Computed values

Q: What does DFT (PBEsol) give for neutral Ca_Rh (site 4 of 4) in Ca₃Rh₈In (Cm, No. 8) (36-atom cell, from the pure elements)?
A: The defect formation enthalpy ΔHf is 0.88 eV.